Calculated properties

PBEsol gives SnIn (010) (space group C2/m) (9.9 Å film) an avg. NN distance r_NN of 3.139 Å, an extent of the slab's atomic coordinates along the surface normal of 7.845 Å and a minimum nearest-neighbour distance of 3.090 Å.
PBEsol gives ScCsBr2Cl (space group P4/mmm) a formation energy of -1.85 eV atom⁻¹.
PBEsol gives monoclinic ZrO2 (010) (space group P21/c) (10.4 Å film) an E_surf of 2.46 J/m^2. As measured, ZrO2 (monoclinic, P21/c) has a mean surface energy of 3.4 J/m² (surface enthalpy, anhydrous surface, averaged over facets, calorimetry on nanoparticles).
PBE gives WGe2 (110) (space group I4/mmm) (9.4 Å film) an electronic DOS in a window of about ±0.2 eV centered on the Fermi energy of 0.643 states/eV per atom.